DFT results

* orthorhombic Zr2TaC3 (Immm, orthorhombic): r2SCAN ΔE_f -0.9 eV/atom
* monoclinic TaOI3 (C2/m, monoclinic): r2SCAN+rVV10 ΔE_f -1.3 eV/atom
* NaCuTe (P213): r2SCAN+rVV10 ΔE_f -0.5 eV/atom
* HfSiTe (I4/mmm): r2SCAN+D4 ΔE_f -0.7 eV/atom